According to DFT-HSE06, oxygen interstitial (O_i) in a-In-Ga-Zn-O with In:Ga:Zn = 3:2:1 (where the defect of charge 0 is a peroxide species, first O coordinated to Ga at 1.88 Å and In at 2.26 Å, second to In at 2.10 and 2.24 Å) (remark: a learned potential made the glass; not checked against measurements, and a related check on crystals missed; the RPA puts such levels lower in energy; one site in one model) has a transition level below conduction band (0/-2) of 0.86 eV.

According to HISS, a Si dangling bond (backed by two C and one N) with an added S near the nitrided SiO₂/4H-SiC(112̄0) interface (0.7 Å on the 4H-SiC side of interface 2) (remark: one site in one model; shallow levels aren't counted; a lower structure may be missing) has a stable charge with the Fermi level at the VBM of 4H-SiC of 0.00 e and a stable charge with the Fermi level at the CBM of 4H-SiC of -1 e.

At the r2SCAN molecular dynamics level, one impact of a neutral 25 eV Ar atom on α-quartz SiO₂(0001) with a geminal silanol coverage of 9.7 nm⁻² after HCl addition at 2.8 nm⁻² (incident along the normal, on a line that passes 1.88 Å from Cl 2.1 Å above the top and 0.48 Å from H 0.6 Å above the top, slab at 0 K, depths below the host's highest atom, negative above it) (remark: one trajectory, not a mean) shows a depth of the projectile (at 1.2 fs) of -5.31 Å, a depth of the projectile (at 7.1 fs) of -4.66 Å, a depth of the projectile (at 13 fs) of -4.01 Å, a depth of the projectile (at 19 fs) of -3.37 Å, a depth of the projectile (at 25.1 fs) of -2.75 Å and a depth of the projectile (at 31.5 fs) of -2.13 Å.

According to PBEsol on HSE06 geometries, Si on Al's site next to interstitial N in wurtzite AlN (P63mc) (charge -1, spin 1/2, about C1 symmetry, nucleus: N with 3 Al at 1.84 to 1.95 Å and 1 Si at 1.85 Å, 1.85 Å from the atom with the most spin) (remark: this charge is never the stable one; the sign means little, as η is near 1) has a quadrupole coupling eQVzz/h of ¹⁴N of -1.24 MHz.

At the RPBE on rescaled r2SCAN geometries level, a free-standing 0.41 nm diameter [001] nanowire of HfSi2 (Cmcm) (3 atoms per repeat, as HfSi2) (remark: this method missed its lab check on elements' work functions) shows a work function of 4.06 eV.

At the LAK on r2SCAN geometries level, an O atom (bonded to 2 Ga and 1 Zn; 3.22 Å from the defect) at an O vacancy holding one H (charge +1; as H on metal; the missing O was bonded to 2 Ga and 1 Zn; nearest metals Ga at 1.8 Å, Zn at 2.1 Å, Ga at 2.7 Å, Ga at 3.6 Å and Ga at 3.6 Å) in amorphous GaZnO_x (Ga/Zn = 2/1) (remark: such values missed their lab check; a learned potential made the glass) shows a quadrupole coupling C_Q of ¹⁷O of 3.89 MHz.

According to DFT-r2SCAN, an H atom (of a hydroxyl; nearest O at 1.005 and 1.58 Å; its O has Zn at 1.90 Å (which has 4 O), Zn at 1.95 Å (4 O), Ga at 2.26 Å (5 O)) at interstitial H (charge +1; as a hydroxyl; nearest metals Ga at 2.3 Å, Zn at 2.4 Å, Zn at 2.4 Å, Ga at 2.7 Å and Ga at 3.0 Å) in a-In–Ga–Zn–O with cation ratio In:Ga:Zn = 1:4:1 (remark: such values missed their lab check, which had only other elements; a learned potential made the glass) has a quadrupole coupling C_Q of ²H of 0.178 MHz and a field-gradient asymmetry η of 0.05.

According to RPBE//r2SCAN+rVV10, the etch step HF(g) → F (on 1 Al) + H (on 1 O) (HF splitting its H-F bond, starting over Al and O) on hydroxylated α-Al₂O₃(11̄02) slab with a terminal OH density of 4.1 nm⁻² and a bridging OH density of 4.1 nm⁻² (simulation cell of 1.22 nm²) (remark: not checked against measurements) has a reaction energy (from the separated reactants to the product) of -1.50 eV.

At the ωB97M-V/SMD//B3LYP-D4 level, the aqueous cleavage of the Si-N bond of SiF3-N(SiH3)2 (a cluster model of silicon nitride) by water (4 further explicit waters, in pure water, associative path) (remark: this method missed its lab check; no saddle was found, so a constrained structure stands in for it) shows an electronic energy of the first transition state relative to the separated reactants (Si-O forms) of -26.5 kJ/mol.

According to HSE06 on r2SCAN geometries, a Ga atom (bonded to 4 O; 3.66 Å from the defect) at an O vacancy (charge 0; the missing O was bonded to 1 In and 2 Ga; nearest metals Ga at 1.7 Å, Ga at 2.0 Å, In at 2.4 Å, In at 2.9 Å and Ga at 3.7 Å) in amorphous InGaO_x (In/Ga = 2/1) (remark: such values missed their lab check; a learned potential made the glass; it may ionize in a larger cell) has a quadrupole coupling C_Q of ⁷¹Ga of -16.0 MHz.

At the rev-vdW-DF2 level, the reaction Ru(C2H5)Cp(CO)2* → Ru(cyclo[CCHCHCHCH])(C2H5)(CO)2* + H* on Ru(0001) precovered with 3.1 C2H5 per nm² (in-plane cell area 1.59 nm²) (remark: this method missed its lab check on clean surfaces' barriers; any barrier to entering the layer is left out) shows an energy of the transition state relative to the gas-phase reactant of -2.16 eV.

According to DD-r2SCAN, the S-Pt pair (S(Si)–Pt(Si)) in Si (net spin moment: 1 μB for charge -1, 0 μB for charge -2, metastable defect configuration for charge -1) (remark: it has rearranged away from the named sites; one charge is never the lowest (negative U)) has a transition level above valence band (-1/-2) of 0.36 eV and a transition level below conduction band (-1/-2) of 0.79 eV.

At the PBEsol on HSE06 geometries level, the F-Ba pair (F(O)–Ba(Hf)) in monoclinic HfO₂ (#14) (charge 0, spin 1/2, on the O site with 3 Hf at a mean 2.08 Å, about C1 symmetry, nucleus: Hf with 7 O at 2.00 to 2.76 Å, 2.76 Å from the atom with the most spin) (remark: this charge is never the stable one; the isotropic part lacks core polarization) shows an isotropic ¹⁷⁷Hf hyperfine coupling a of -12.0 MHz and an axial ¹⁷⁷Hf hyperfine coupling b (A∥ = a + 2b) of 0.17 MHz.

At the rev-vdW-DF2 level, Rh(100)-adsorbed Rh(CF₃C(O)CC(CF₃)O)(CO)₂ shows a net Bader charge on the adsorbate of -1.30 e, a work function change on adsorption (one adsorbate per 1.82 nm²) of 0.41 eV and a highest harmonic wavenumber of the adsorbate of 2003 cm-1.

According to ωB97X-D3(BJ), the gas-phase ligand-exchange TS for InCl₃ + GeH₄ → InHCl₂ + GeH₃Cl (singlet pathway) has a Ge-Cl distance (forming bond) of 2.53 Å and a Ge-Cl Mayer bond order (forming bond) of 0.48.

According to HSE06 ΔSCF on r2SCAN geometries, the vacancy-Y pair (V(Ca)–Y(Ca)) in CaF₂ (#225) (charge -1, atom: Y with 8 F at 2.18 to 2.32 Å, part of the defect) (remark: such values missed their lab check, which had only other elements) has a core-level Y 3d binding-energy shift (relative to Y on Ca's site at charge +1) of -1.10 eV.